Computed values

DFT (r2SCAN) run on tetragonal BaRu2Sb2 in I4/mmm, #139 finished: bulk modulus = 62 GPa
r2SCAN+rVV10 run on Tl6Ti2O6S in C2/m finished: bulk modulus = 20 GPa
DFT (r2SCAN) run on monoclinic Ca3Ga4Al7 in C2/m, #12 finished: bulk modulus = 64 GPa
r2SCAN+rVV10 run on orthorhombic CdZnSb2 in P212121, #19 finished: bulk modulus = 52 GPa
DFT (r2SCAN) run on hexagonal HfTi2 in P6/mmm, #191 finished: bulk modulus = 105 GPa
DFT (r2SCAN) run on cubic VMnCoGa in F-43m, #216 finished: bulk modulus = 89 GPa
DFT (r2SCAN) run on orthorhombic CaMnSiS4 in I222, #23 finished: bulk modulus = 34 GPa
r2SCAN+rVV10 run on 1T-HfSe2 in P-3m1, #164 finished: bulk modulus = 35 GPa
DFT (r2SCAN) run on tetragonal CaLaPt in P4/mmm, #123 finished: bulk modulus = 51 GPa
DFT (r2SCAN) run on cubic Y3ZrO in Pm-3m, #221 finished: bulk modulus = 71 GPa
r2SCAN+U run on monoclinic Bi2MnTiO6 in Pc, #7 finished: bulk modulus = 60 GPa
DFT (r2SCAN) run on Ba3Ta4O12 in Im-3m finished: bulk modulus = 204 GPa
DFT (r2SCAN) run on hexagonal Mg6GaGe2 in P-62m, #189 finished: bulk modulus = 56 GPa
DFT (r2SCAN) run on monoclinic Nd2BeO4 in P21/c, #14 finished: bulk modulus = 140 GPa
DFT (r2SCAN) run on rhombohedral TbFe6Sn4 in R-3m, #166 finished: bulk modulus = 107 GPa
DFT (r2SCAN) run on orthorhombic K2CuVSe2S2 in Fdd2, #43 finished: bulk modulus = 21 GPa
DFT (r2SCAN) run on Cs2PbSi in P-42c finished: bulk modulus = 11 GPa
DFT (r2SCAN) run on orthorhombic CaB3O5(OH) in Pna21, #33 finished: bulk modulus = 105 GPa
DFT (r2SCAN) run on tetragonal Hf2Zr2CuAu in P4/mmm, #123 finished: bulk modulus = 128 GPa
r2SCAN+rVV10 run on hexagonal BaMo3Te3 in P63/m, #176 finished: bulk modulus = 56 GPa
DFT (r2SCAN) run on orthorhombic Cs2LiTaO4 in Cmc21, #36 finished: bulk modulus = 32 GPa
r2SCAN+rVV10 run on trigonal Cs2LiCoH6 in P-3m1, #164 finished: bulk modulus = 22 GPa
DFT (PBEsol) run on V2CH2 in P-3m1 finished: bulk modulus = 233 GPa
DFT (r2SCAN) run on Ag7AsSe2S4 in P213 finished: bulk modulus = 47 GPa